Simulation summary

formula	space group	system	functional	remark	result	experiment
ordered In0.5Ga0.5Se	I222	+3.6% (001) biaxial strain, out-of-plane dimension fixed	DFT (r2SCAN)	-	mean distance to the nearest neighbour 2.713 Å; shortest distance from Ga to its first shell of neighbours 2.455 Å; longest distance from Ga to its first shell of neighbours 3.525 Å	-
lithium zinc antimonide	P63mc	-1.2% axial strain in the [010] direction	HSE06@PBE	-	calculated smallest direct gap 1.161 eV	-
L12 TiNi3	Pm-3m	-	DFT-PBEsol	-	longitudinal speed of sound in a polycrystal 6.658 km/s; transverse speed of sound in a polycrystal 3.658 km/s; elastic Debye temperature 541.3 K	-
NbW2S3Se3	-	sheet	rVV10	-	density of states within about 0.2 eV of the Fermi level 0.463 states/eV per atom	-
ordered Li3P0.5As0.5	P-6m2	+4.5% (10-10) biaxial strain, out-of-plane dimension fixed	DFT-PBEsol	-	hole mass (harmonic mean over directions) 0.436 m_e	-
ordered Ge0.75Si0.25	C2/m	+2% axial strain in the [001] direction	GFN1-xTB (tight binding)	-	volume 23.9 Å³ per atom	-
FeB-type HfSi	Pnma	+0.5% biaxial strain in the (001) plane	AM05	-	density of states within about 0.2 eV of the Fermi level 0.221 states/eV per atom	-
RbMg2AsSe	I-4m2	lattice fixed to that of RbCd2AsSe	BLYP	-	calculated smallest direct gap 0.646 eV	-
3C-SiC	F-43m	-	DFT (r2SCAN)	-	shear modulus (Hill average) 204.5 GPa; Young's modulus (Hill average) 471.9 GPa; elastic constant C11 414.3 GPa; elastic constant C12 133.5 GPa; elastic constant C44 263.2 GPa	shear modulus 186 GPa (β), Young's modulus 410 GPa (3C, polycrystal), C11 390 GPa (cubic), C12 142 GPa (cubic), C44 256 GPa (cubic)
T′-phase lanthanum cuprate	-	-	DFT-PBE	doubtful: it includes the strain energy of another functional's geometry	formation energy -2.65 eV per atom	-
AgInNCl	R3m	-	LAK	doubtful: the gap is so narrow that the bands may be inverted	electron effective mass 0.06 electron masses	-
PdPtGeSi	Pm	-3.6% uniaxial strain along [001], other dimensions held	MACE-MPA-0 (machine-learned potential)	-	energy relative to the unstrained cell 16.48 meV/atom; uniaxial stress, positive in tension -9.905 GPa	-
Sc2In2AlN5	Imm2	-	DFT (LDA)	-	electron effective mass 0.36 electron masses	-
Cs4WTeO6	P3	+4.5% shear strain between [1-100] and [11-20]	DFT (LDA)	-	energy relative to the unstrained cell 1.581 meV/atom; shear stress 0.450 GPa	-
SnSSe	Cm	-1% biaxial strain in the (001) plane	PBE+D3(BJ)	-	volume 23.8 Å³ per atom	-
gallium arsenide	-	lattice fixed to that of GaP	DFT-PBE	-	birefringence (extraordinary less ordinary index) 0.000	-